Formula; Space group; Theory; V/N [Å³/atom]
SrIn2Bi; Pmmn; PBEsol; 31